{"formula": "ZrTi2B6", "sg": "R-3m", "case": "on the lattice of Ti2GaB6", "xc": "vdW-DF-cx", "density of states within about 0.2 eV of the Fermi energy [states/eV per atom]": 0.129}
{"formula": "ScInAl2N4", "sg": "P2/m", "xc": "optB86b-vdW", "remark": "doubtful", "electron band mass [m0]": 0.57}